GaCl2 in Pnna was studied in r2SCAN+rVV10, where its mass-specific isochoric heat capacity at 298 K equals 0.499 J g⁻¹ K⁻¹.

Within r2SCAN+rVV10, BeIn2Se4 in I-42m is found to have a mass-specific isochoric heat capacity at 298 K of 0.288 J g⁻¹ K⁻¹.

Within r2SCAN+rVV10, CuPt-ordered In2AsP is found to have a mass-specific isochoric heat capacity at 298 K of 0.276 J g⁻¹ K⁻¹.

Within r2SCAN+rVV10, RhPS4 in P-1 is found to have a mass-specific isochoric heat capacity at 298 K of 0.482 J g⁻¹ K⁻¹.

Within r2SCAN+rVV10, K2SiP2 in Ibam is found to have a mass-specific isochoric heat capacity at 298 K of 0.663 J g⁻¹ K⁻¹.

Within r2SCAN+U, monoclinic LiCrW2O8 in C2/c is found to have a mass-specific isochoric heat capacity at 298 K of 0.388 J g⁻¹ K⁻¹.

Within DFT-r2SCAN, CdGa4As4Se in R3m is found to have a mass-specific isochoric heat capacity at 298 K of 0.304 J g⁻¹ K⁻¹.

Cs2LiNd(BO3)2 in Pbcm was studied in DFT-r2SCAN, where its mass-specific isochoric heat capacity at 298 K equals 0.395 J g⁻¹ K⁻¹.

Within DFT-r2SCAN, monoclinic BaSrCuO3 in C2/m is found to have a mass-specific isochoric heat capacity at 298 K of 0.388 J g⁻¹ K⁻¹.

defect chalcopyrite HgGa2S4 in I-4 was studied in DFT-r2SCAN, where its mass-specific isochoric heat capacity at 298 K equals 0.336 J g⁻¹ K⁻¹.

orthorhombic Gd2TiO5 was studied in DFT-r2SCAN, where its mass-specific isochoric heat capacity at 298 K equals 0.353 J g⁻¹ K⁻¹.

rhombohedral Ca4GeSi in R-3m was studied in DFT-r2SCAN, where its mass-specific isochoric heat capacity at 298 K equals 0.543 J g⁻¹ K⁻¹.

Within r2SCAN+U, FeGeO3 clinopyroxene in C2/c is found to have a mass-specific isochoric heat capacity at 298 K of 0.526 J g⁻¹ K⁻¹.

Within DFT-r2SCAN, monoclinic CsCdAsO4 in P2_1/m is found to have a mass-specific isochoric heat capacity at 298 K of 0.361 J g⁻¹ K⁻¹.

Within r2SCAN+U, tetragonal FeOF in P4_2/m is found to have a mass-specific isochoric heat capacity at 298 K of 0.652 J g⁻¹ K⁻¹.

monoclinic ThWO4(TeO3) in P2_1/c was studied in DFT-r2SCAN, where its mass-specific isochoric heat capacity at 298 K equals 0.289 J g⁻¹ K⁻¹.